Calculated properties

We ran r²SCAN+rVV10 on monoclinic HgBe4Ta2Hf10Si8Te4 [No. 12] and found that its weighted surface energy γ̄ (Wulff shape) is 0.43 J m⁻², its fraction of the Wulff shape covered by the predominant {hkl} family is 80 %, its flatness of the minimum-surface-energy crystal shape is 8.28, its elongation of the equilibrium crystal shape is 1 and its particle sphericity from the Wulff construction is 0.48.
When hexagonal Ti24CsB24O8N8 [No. 187] is calculated with r²SCAN+rVV10, the weighted surface energy γ̄ (Wulff shape) is 0.77 J m⁻², the fraction of the Wulff shape covered by the predominant {hkl} family is 80 %, the flatness of the minimum-surface-energy crystal shape is 8, the elongation of the equilibrium crystal shape is 1, the particle sphericity from the Wulff construction is 0.50 and the nanoparticle formation energy (size 5 nm) is -1.620 eV atom⁻¹.
When cubic Ti3Zn2O8 [No. 212] is calculated with r²SCAN (remark: with most of the surface rearranged), the weighted surface energy γ̄ (Wulff shape) is 0.76 J m⁻², the fraction of the Wulff shape covered by the predominant {hkl} family is 99 %, the flatness of the minimum-surface-energy crystal shape is 1, the elongation of the equilibrium crystal shape is 1, the particle sphericity from the Wulff construction is 0.91 and the nanoparticle formation energy (size 5 nm) is -2.751 eV atom⁻¹.
When Cs2CuSc3Se6 [P321] is calculated with r²SCAN+rVV10, the weighted surface energy γ̄ (Wulff shape) is 0.37 J m⁻², the fraction of the Wulff shape covered by the predominant {hkl} family is 47 %, the flatness of the minimum-surface-energy crystal shape is 1.99, the elongation of the equilibrium crystal shape is 1, the particle sphericity from the Wulff construction is 0.85 and the nanoparticle formation energy (size 5 nm) is -1.552 eV atom⁻¹.
We ran r²SCAN on trigonal Zn3N2 [No. 164] (face: (0 1 1)) and found that its weighted surface energy γ̄ (Wulff shape) is 0.56 J m⁻², its fraction of the Wulff shape covered by the predominant {hkl} family is 56 %, its flatness of the minimum-surface-energy crystal shape is 2.43, its elongation of the equilibrium crystal shape is 1, its particle sphericity from the Wulff construction is 0.76 and its nanoparticle formation energy (size 5 nm) is 0.085 eV atom⁻¹.
When monoclinic V7ZnO16 [No. 6] is calculated with r²SCAN, the weighted surface energy γ̄ (Wulff shape) is 0.60 J m⁻², the fraction of the Wulff shape covered by the predominant {hkl} family is 38 %, the flatness of the minimum-surface-energy crystal shape is 1.41, the elongation of the equilibrium crystal shape is 1.03 and the nanoparticle formation energy (size 5 nm) is -2.433 eV atom⁻¹.
When fcc La [No. 225] is calculated with r²SCAN, the weighted surface energy γ̄ (Wulff shape) is 0.74 J m⁻², the flatness of the minimum-surface-energy crystal shape is 1, the elongation of the equilibrium crystal shape is 1, the particle sphericity from the Wulff construction is 0.96 and the nanoparticle formation energy (size 5 nm) is 0.224 eV atom⁻¹.
When BaAgC4 [P6/mmm] is calculated with r²SCAN+rVV10, the weighted surface energy γ̄ (Wulff shape) is 0.94 J m⁻², the fraction of the Wulff shape covered by the predominant {hkl} family is 43 %, the flatness of the minimum-surface-energy crystal shape is 3.26, the elongation of the equilibrium crystal shape is 1, the particle sphericity from the Wulff construction is 0.76 and the nanoparticle formation energy (size 5 nm) is -0.004 eV atom⁻¹.
When monoclinic KGe3P3 [No. 12] is calculated with r²SCAN+rVV10, the weighted surface energy γ̄ (Wulff shape) is 0.39 J m⁻², the fraction of the Wulff shape covered by the predominant {hkl} family is 31 %, the flatness of the minimum-surface-energy crystal shape is 1.12, the elongation of the equilibrium crystal shape is 2.38, the particle sphericity from the Wulff construction is 0.81 and the nanoparticle formation energy (size 5 nm) is -0.143 eV atom⁻¹.
We ran r²SCAN on tetragonal ZnSb2O4 [No. 135] and found that its weighted surface energy γ̄ (Wulff shape) is 0.33 J m⁻², its fraction of the Wulff shape covered by the predominant {hkl} family is 61 %, its flatness of the minimum-surface-energy crystal shape is 1, its elongation of the equilibrium crystal shape is 2.14, its particle sphericity from the Wulff construction is 0.82 and its nanoparticle formation energy (size 5 nm) is -1.433 eV atom⁻¹.
When tetragonal HgW5Ta2Ti [No. 129] is calculated with r²SCAN, the weighted surface energy γ̄ (Wulff shape) is 1.32 J m⁻², the fraction of the Wulff shape covered by the predominant {hkl} family is 69 %, the flatness of the minimum-surface-energy crystal shape is 4.31, the elongation of the equilibrium crystal shape is 1, the particle sphericity from the Wulff construction is 0.64 and the nanoparticle formation energy (size 5 nm) is 0.176 eV atom⁻¹.
When PoS [Cccm] is calculated with r²SCAN+rVV10 (remark: with most of the surface rearranged), the weighted surface energy γ̄ (Wulff shape) is 0.36 J m⁻², the fraction of the Wulff shape covered by the predominant {hkl} family is 42 %, the flatness of the minimum-surface-energy crystal shape is 1.02, the elongation of the equilibrium crystal shape is 1.46, the particle sphericity from the Wulff construction is 0.93 and the nanoparticle formation energy (size 5 nm) is 0.091 eV atom⁻¹.
When Th3Pd20Ge6 [Fm-3m] is calculated with GGA-PBEsol, the weighted surface energy γ̄ (Wulff shape) is 1.28 J m⁻², the fraction of the Wulff shape covered by the predominant {hkl} family is 78 %, the flatness of the minimum-surface-energy crystal shape is 1, the elongation of the equilibrium crystal shape is 1, the particle sphericity from the Wulff construction is 0.91 and the nanoparticle formation energy (size 5 nm) is -0.530 eV atom⁻¹.
When RbSi2P3 [C2/c] is calculated with r²SCAN, the weighted surface energy γ̄ (Wulff shape) is 0.45 J m⁻², the fraction of the Wulff shape covered by the predominant {hkl} family is 48 %, the flatness of the minimum-surface-energy crystal shape is 1.89, the elongation of the equilibrium crystal shape is 1.05, the particle sphericity from the Wulff construction is 0.81 and the nanoparticle formation energy (size 5 nm) is -0.348 eV atom⁻¹.
We ran r²SCAN on CsCu6O8 [Pmmm] and found that its weighted surface energy γ̄ (Wulff shape) is 0.33 J m⁻², its fraction of the Wulff shape covered by the predominant {hkl} family is 64 %, its flatness of the minimum-surface-energy crystal shape is 4.9, its elongation of the equilibrium crystal shape is 1.03, its particle sphericity from the Wulff construction is 0.62 and its nanoparticle formation energy (size 5 nm) is -0.737 eV atom⁻¹.
When tetragonal Zr2Ge2SbTe [No. 99] is calculated with r²SCAN, the weighted surface energy γ̄ (Wulff shape) is 0.76 J m⁻², the fraction of the Wulff shape covered by the predominant {hkl} family is 48 %, the flatness of the minimum-surface-energy crystal shape is 2.27, the elongation of the equilibrium crystal shape is 1, the particle sphericity from the Wulff construction is 0.82 and the nanoparticle formation energy (size 5 nm) is -0.603 eV atom⁻¹.
We ran r²SCAN+rVV10 on monoclinic AuHg2CsSi2Te6 [No. 13] and found that its weighted surface energy γ̄ (Wulff shape) is 0.19 J m⁻², its fraction of the Wulff shape covered by the predominant {hkl} family is 36 % and its flatness of the minimum-surface-energy crystal shape is 1.27.
We ran r²SCAN+rVV10 on rhombohedral Zn6Sc2SrNa [No. 160] and found that its weighted surface energy γ̄ (Wulff shape) is 0.55 J m⁻², its fraction of the Wulff shape covered by the predominant {hkl} family is 68 %, its flatness of the minimum-surface-energy crystal shape is 4.18, its elongation of the equilibrium crystal shape is 1, its particle sphericity from the Wulff construction is 0.67 and its nanoparticle formation energy (size 5 nm) is -0.133 eV atom⁻¹.
We ran r²SCAN+D4 on 1T-SiTe2 and found that its weighted surface energy γ̄ (Wulff shape) is 0.13 J m⁻², its fraction of the Wulff shape covered by the predominant {hkl} family is 60 %, its flatness of the minimum-surface-energy crystal shape is 1, its elongation of the equilibrium crystal shape is 1.03, its particle sphericity from the Wulff construction is 0.89 and its nanoparticle formation energy (size 5 nm) is 0.075 eV atom⁻¹.
We ran r²SCAN on cubic Ga3In2Bi3O12 [No. 230] and found that its weighted surface energy γ̄ (Wulff shape) is 1.12 J m⁻², its flatness of the minimum-surface-energy crystal shape is 1, its elongation of the equilibrium crystal shape is 1, its particle sphericity from the Wulff construction is 0.97 and its nanoparticle formation energy (size 5 nm) is -1.615 eV atom⁻¹.
When tetragonal ordered K0.5Na0.5Ir2ZnGe2 [No. 99] is calculated with r²SCAN+rVV10, the weighted surface energy γ̄ (Wulff shape) is 0.53 J m⁻², the fraction of the Wulff shape covered by the predominant {hkl} family is 71 %, the flatness of the minimum-surface-energy crystal shape is 5, the elongation of the equilibrium crystal shape is 1, the particle sphericity from the Wulff construction is 0.62 and the nanoparticle formation energy (size 5 nm) is -0.183 eV atom⁻¹.
We ran r²SCAN+rVV10 on hexagonal Ca2SrF6 [No. 174] and found that its weighted surface energy γ̄ (Wulff shape) is 0.89 J m⁻², its fraction of the Wulff shape covered by the predominant {hkl} family is 34 %, its flatness of the minimum-surface-energy crystal shape is 1.05, its elongation of the equilibrium crystal shape is 1, its particle sphericity from the Wulff construction is 0.96 and its nanoparticle formation energy (size 5 nm) is -4.166 eV atom⁻¹.
We ran r²SCAN on rhombohedral HfSc6B8N2Cl [No. 160] and found that its weighted surface energy γ̄ (Wulff shape) is 0.90 J m⁻², its fraction of the Wulff shape covered by the predominant {hkl} family is 74 %, its flatness of the minimum-surface-energy crystal shape is 5.84, its elongation of the equilibrium crystal shape is 1 and its nanoparticle formation energy (size 5 nm) is -1.151 eV atom⁻¹.
When trigonal PtNiBa2O6 [No. 147] is calculated with r²SCAN+U, the weighted surface energy γ̄ (Wulff shape) is 0.78 J m⁻² and the flatness of the minimum-surface-energy crystal shape is 1.
When orthorhombic IrRu3SrCsAs4 [No. 25] is calculated with r²SCAN, the weighted surface energy γ̄ (Wulff shape) is 0.67 J m⁻², the fraction of the Wulff shape covered by the predominant {hkl} family is 59 %, the flatness of the minimum-surface-energy crystal shape is 3.25, the elongation of the equilibrium crystal shape is 1.01, the particle sphericity from the Wulff construction is 0.75 and the nanoparticle formation energy (size 5 nm) is -0.506 eV atom⁻¹.
When orthorhombic ordered Rb1.5K0.5PdTeO5 [No. 59] is calculated with r²SCAN, the weighted surface energy γ̄ (Wulff shape) is 0.54 J m⁻², the fraction of the Wulff shape covered by the predominant {hkl} family is 41 %, the flatness of the minimum-surface-energy crystal shape is 1.34 and the nanoparticle formation energy (size 5 nm) is -1.241 eV atom⁻¹.
When monoclinic KMg2BF8 [No. 11] is calculated with r²SCAN, the weighted surface energy γ̄ (Wulff shape) is 0.27 J m⁻², the fraction of the Wulff shape covered by the predominant {hkl} family is 54 %, the flatness of the minimum-surface-energy crystal shape is 2.03, the elongation of the equilibrium crystal shape is 1.64, the particle sphericity from the Wulff construction is 0.76 and the nanoparticle formation energy (size 5 nm) is -3.427 eV atom⁻¹.
We ran r²SCAN+rVV10 on Cs5Ba4Ca10Sn5As4 [P4mm] and found that its weighted surface energy γ̄ (Wulff shape) is 0.24 J m⁻², its fraction of the Wulff shape covered by the predominant {hkl} family is 75 %, its flatness of the minimum-surface-energy crystal shape is 6.09, its elongation of the equilibrium crystal shape is 1, its particle sphericity from the Wulff construction is 0.57 and its nanoparticle formation energy (size 5 nm) is -0.758 eV atom⁻¹.
When rhombohedral Hf3KN4 [No. 166] is calculated with r²SCAN, the weighted surface energy γ̄ (Wulff shape) is 0.92 J m⁻², the fraction of the Wulff shape covered by the predominant {hkl} family is 54 %, the flatness of the minimum-surface-energy crystal shape is 2.33, the elongation of the equilibrium crystal shape is 1, the particle sphericity from the Wulff construction is 0.75 and the nanoparticle formation energy (size 5 nm) is -1.538 eV atom⁻¹.
When trigonal BiAs3O9 [No. 164] is calculated with r²SCAN, the weighted surface energy γ̄ (Wulff shape) is 0.52 J m⁻², the fraction of the Wulff shape covered by the predominant {hkl} family is 38 %, the flatness of the minimum-surface-energy crystal shape is 1.44, the elongation of the equilibrium crystal shape is 1, the particle sphericity from the Wulff construction is 0.91 and the nanoparticle formation energy (size 5 nm) is -1.248 eV atom⁻¹.
When KLa7Pt2Rh2Te6 [P-3m1] is calculated with r²SCAN+rVV10, the weighted surface energy γ̄ (Wulff shape) is 0.72 J m⁻², the fraction of the Wulff shape covered by the predominant {hkl} family is 53 %, the flatness of the minimum-surface-energy crystal shape is 1.54, the elongation of the equilibrium crystal shape is 1, the particle sphericity from the Wulff construction is 0.88 and the nanoparticle formation energy (size 5 nm) is -1.292 eV atom⁻¹.
We ran r²SCAN on cubic Zr8C7 [No. 225] and found that its weighted surface energy γ̄ (Wulff shape) is 1.73 J m⁻², its fraction of the Wulff shape covered by the predominant {hkl} family is 100 %, its flatness of the minimum-surface-energy crystal shape is 1, its elongation of the equilibrium crystal shape is 1, its particle sphericity from the Wulff construction is 0.81 and its nanoparticle formation energy (size 5 nm) is -0.733 eV atom⁻¹.